DFT results

At the RPBE ΔSCF on r²SCAN+rVV10 geometries level, a surface Rh atom (bonded to H and 9 Rh; level with the adsorbate-free surface's top heavy atom; one of 3 alike) beside adsorbed atomic H on clean Rh(111) surface (adsorbed at a surface density of 1.01 × 10¹⁴ per cm²) shows a Rh 3d5/2 core-electron binding energy (CEBE) from EF on a scale anchored to one measured line of 306.80 eV and an EB(Rh 3d5/2) − EB(substrate Rh 3d5/2) of -0.42 eV.